First-principles data

Crystal; Symmetry; Method; Atomic volume [Å³/atom]
Al3 Ce1 Ni2; P6/mmm; DFT (PBEsol); 15.8